At the r2SCAN level, the (110) surface of CdSn3Te4 (P4/mmm) (9.3 Å film) shows a DOS near EF (about ±0.2 eV) of 0.043 states/eV per atom.